Computed values

m-ZrO2 (-111) slab in vacuum (P21/c, 5 cation layers), surface cell: 2 × 1, adsorbates: none | r2SCAN+rVV10 (remark: not checked against measurements) | tensile surface stress along the 13.52 Å in-plane lattice vector (compression negative) 3.62 N/m | transverse surface stress (90° to the 13.52 Å cell axis, tensile > 0) 2.20 N/m | absolute shear surface stress along the 13.52 Å lattice vector 0.17 N/m